Calculated properties

When Mg2GaO2(BO3) in Pbam is calculated with r2SCAN, the εs is 9.1.
When TiMnIrSi in F-43m is calculated with r2SCAN, the εs is 49.4.
When AuSiAs in C2 is calculated with r2SCAN, the εs is 20.9.
We ran r²SCAN and r²SCAN+rVV10 on Ag2GeTeS2 in Imm2 and found that its εs is 12.2.
When Mg3Fe2O7 in Cmc21 is calculated with r²SCAN+U and HSE06, the εs is 23.2.
When Sr4GeP4 in P42/nmc is calculated with r²SCAN and r²SCAN+rVV10, the εs is 15.7.
When Sr3GeO5 in P4/ncc is calculated with r2SCAN, the εs is 13.0.
When Cd5(BO3)3F in Cm is calculated with r2SCAN, the εs is 12.2.
We ran r2SCAN on PbHfS3 in Pnma and found that its εs is 24.0.
When ordered SrSe0.25S0.75 in C2/m is calculated with r²SCAN and r²SCAN+rVV10, the εs is 10.2.
When MgMnSiO5 in P-1 is calculated with r²SCAN+U and HSE06, the εs is 19.3.
We ran r2SCAN on HfZrON2 in I4mm and found that its εs is 13.1.